[r2SCAN] Ca2PbBr6 (calcium lead bromide) [P-31m], (10-10) face, 18.9 Å film: electron affinity = 2.48 eV
[MS0] PbMn2I6 (lead manganese iodide) [C2/m], two-dimensional crystal, 1 layer: electron affinity = 3.54 eV
[LDA] Bi2Sb2S3Se3, Sn at the Sb position (6-fold site) in a sheet, 1 in 12 (remark: doubtful): electron affinity = 4.89 eV
[LDA] MgCdZn2Se4 (magnesium cadmium zinc selenide) [Cm], (0 1 0) face, 10.3 Å film: electron affinity = 4.21 eV
[PBEsol] SrMn2F6 (strontium manganese fluoride) [C2/m], (0 1 0) face, 4.1 Å film (remark: not the ground state): electron affinity = 2.73 eV
[LDA] SrPb2O2Cl2 [C2/m], sheet, 2 layers: electron affinity = 3.71 eV
[LDA] PtPS [P2_13], (0 0 1) face, 11.6 Å film: electron affinity = 5.35 eV
[mBEEF] GaB2As2Sb [Imm2], (1 0 0) face, 7.1 Å film: electron affinity = 4.49 eV